First-principles data

Nb₈Ni₂SnSi (niobium nickel tin silicide) (P422, #89) was studied in LAK, where its DOS within ~0.4 eV of EF equals 0.743 states/eV per atom.

PtNiSi2 (Pmn21) was studied in LDA, where its DOS within ~0.4 eV of EF equals 0.298 states/eV per atom.

Within PBEsol, a W substitutional on Nb in HfNbCN (P3m1, #156) (11.1% W) is found to have a DOS within ~0.4 eV of EF of 0.216 states/eV per atom.

Within r²SCAN+D3(BJ)-ATM, a 2D sheet of Ti₂Sn₂S₄TeSe₃ is found to have a DOS within ~0.4 eV of EF of 0.248 states/eV per atom and a mixing enthalpy ΔH_mix with respect to TiSnS₂Se₂ and TiSnS₂Te₂ in the same 2D structure of 3.676 meV per atom.

Within PBEsol, a Sn substitutional on As (next to 3 Ga and 1 In) in In₂GaSbAs₂ (P3m1, #156) (1 in 8) is found to have a DOS within ~0.4 eV of EF of 0.149 states/eV per atom.

A neutral Se vacancy in 1T-PtSe2 (P-3m1) (under +1.6% of biaxial strain in the (0001) plane, 27-atom cell) was studied in PBE, where its DOS within ~0.4 eV of EF equals 0.354 states/eV per atom.

A neutral S vacancy in NbWS2Se2 (P-6m2) (24-atom cell) was studied in revPBE (remark: doubtful: the average over energy may be far from the value at the Fermi level itself, and can even change the other way), where its DOS within ~0.4 eV of EF equals 0.477 states/eV per atom.

WTiNb₂O₈ (tungsten titanium niobium oxide) (Pm, #6) was studied in PBEsol, where its DOS within ~0.4 eV of EF equals 0.472 states/eV per atom.

Within PBE+D3(BJ), the neutral Mo vacancy in NbMoS₂Se₂ (P-6m2, #187) (24-atom cell) is found to have a DOS within ~0.4 eV of EF of 0.691 states/eV per atom.

O substituting for N (next to 1 Hf and 5 Zr) in HfZr3CN3 (I4mm) (16.7% O) was studied in r2SCAN, where its DOS within ~0.4 eV of EF equals 0.266 states/eV per atom.

TaWS₃Te (P3m1, #156) was studied in r²SCAN+D3(BJ), where its DOS within ~0.4 eV of EF equals 0.402 states/eV per atom.

Within LAK, a neutral Nb antisite on the Ti site (site 1 of 2) in Ti₂NbMoN₄ (titanium niobium molybdenum nitride) (P3m1, #156) (32-atom cell) is found to have a DOS within ~0.4 eV of EF of 0.401 states/eV per atom, a spin polarisation near the Fermi level of -10.98 %, a net magnetic moment of the simulation cell (spin only) of 3.17 Bohr magnetons and a largest on-site spin moment of 0.404 Bohr magnetons.